Computed values

- gaseous CF3SO2: ωB97M-V//ωB97X-D3(BJ) (remark: not checked against measurements) adiabatic ionization energy (cation is a weakly bound complex of fragments) 9.37 eV
- gaseous CH3CHNC(N(CH3)2)NHCH(CH3)2: ωB97M-V//ωB97X-D3(BJ) (remark: not checked against measurements) adiabatic IP 4.59 eV